| crystal | space group | method | result |
|---|---|---|---|
| InMnVBr$_{6}$ | P312, no. 149 | optB86b-vdW | computed E$_{gap}$ 0.00 eV |
| TiMoGe | Pmmn | PET-OMAD-S (machine-learned potential) | formation energy from the elements -0.49 eV per atom |